First-principles data

According to AK13, Ac2O4Zn (No. 139) (+1% biaxial strain in (001), no Poisson relaxation) has a reciprocal of the direction-averaged inverse hole effective mass of 0.777 m_e.

At the HSE06 level, KRb5Ag2Br4 (C2/m) (-0.75% uniaxial strain along [100]) shows a volume of 44 Å³/atom.